Formula	Symmetry	Case	Functional	Result
TlPrTe2	R-3m	-	r2SCAN	net spin moment 0.51 Bohr magnetons per atom
Co5La2B4	Fmmm	zinc incorporated on the cobalt sublattice (Zn_Co) (site 2 of 3), 1 in 15	HSE06	density of electronic states g(E) within roughly 0.4 eV on either side of the Fermi level 0.251 states/eV per atom